First-principles data

Ti2Nb2N3 in I4/mmm, fixed Ti2Mo2N3 cell by HSEsol -> calculated E_gap 0.0 eV